Simulation summary

The Hf–Si antisite pair in cubic HfRu2Si in Fm-3m (charge: 0) was studied in r2SCAN, where its site-exchange energy for two neighboring atoms equals 1.21 eV. Within r2SCAN, the (0001) facet of rhombohedral LiBiF6 (lithium hexafluorobismuthate) in R-3 (a half-occupied layer of Li termination above 3 F) is found to have a filled surface-state position with respect to the VB maximum of 0.34 eV and an isotropic surface stress f (tensile positive) of -0.2 N/m. The (010) surface of Ba3Zn4Ge4 in Immm (ending in Ba3Zn4Ge4 over Ba3Zn4Ge4) was studied in r2SCAN, where its vacuum work function equals 3.37 eV. P substituting for Si in tetragonal AgAlSe4Si in I-4 (under the most favorable growth conditions for the defect) was studied in r2SCAN+rVV10 with HSE06 band edges, where its E_form at the VBM (q = +1) equals -0.27 eV, its E_form at the VBM (q = 0) equals 1.29 eV and its E_form at the VBM (q = -1) equals 3.15 eV. Within r2SCAN with HSE06 band edges, an O interstitial in monoclinic Co3O6Y in C2/m (remark: further charges may be stable) is found to have an emission FWHM at 300 K for hole capture in charge state -1 of 0.38 eV. A vacant S site in monoclinic Cu2Na2S4Zr in C2/m (atomic position 4i: 0.2, 0, 0.2) was studied in HSE06 (remark: further charges may be stable), where its transition level ε(2+/0) measured from the VBM equals 0.67 eV and its transition level ε(2+/0) measured down from the CBM equals 0.06 eV. Cr substituting for Si in orthorhombic silicon diselenide in Ibam was studied in r2SCAN+rVV10 with HSE06 band edges (remark: further charges may be stable), where its number of unpaired spins in charge state +1 equals 1, its number of unpaired spins in charge state 0 equals 2 and its number of unpaired spins in charge state -1 equals 3. An As-on-Ga antisite in 2H-gallium arsenide (under the most favorable growth conditions for the defect) was studied in r2SCAN with HSE06 band edges (remark: further charges may be stable), where its E_form at the VBM (q = +2) equals 0.77 eV, its E_form at the VBM (q = +1) equals 0.96 eV and its E_form at the VBM (q = 0) equals 1.56 eV.